LaLuZrGa2 (I-4m2), at 2 GPa by PET-OMat-S (machine-learned potential) -> lowest zone-centre optic mode frequency (negative when imaginary) 63.02 cm^-1
vacancy-ordered double perovskite rubidium hexachloroplatinate(IV) (Fm-3m, no. 225) by GGA-PBEsol -> a-axis length 9.883 angstrom, density 3.982 g/cm³, average nearest-neighbour interatomic distance 2.582 angstrom [experiment: a = 9.901 Å (cubic), density = 3.94 g/cm³ (cubic, 291 K)]
VMoN (P4/nmm, no. 129) by PBEsol+DMFT -> maximum PM-phase persistent d-shell moment 0.184 μ_B, maximum instantaneous local moment of a d shell 1.758 μ_B, mass enhancement m*/m 1.259
PbGe3 (R-3m), on the lattice of SnGe3 by HSEsol -> density of electronic states g(E) within roughly 0.2 eV on either side of the Fermi level 0.051 states/eV per atom
SrYAg<sub>2</sub> (P4/mmm, no. 123) by r²SCAN -> c-axis resistivity scaling figure of merit (ρ<sub>0λ</sub>) 13.80 10⁻¹⁶ Ω m²
TaPd (P4/nmm, no. 129), -1.5% biaxial strain in the (001) plane by PET-OMat-S (machine-learned potential) -> volume 16.5 A^3/atom
Mg<sub>2</sub>SiGeAs<sub>4</sub> (I-4, no. 82) by GLLB-SC -> harmonic average of the effective mass of holes over crystal directions 0.276 m_0
Ga<sub>7</sub>As<sub>6</sub>P (I-4m2, no. 119) by r²SCAN -> harmonic average of the effective mass of holes over crystal directions 0.136 m_0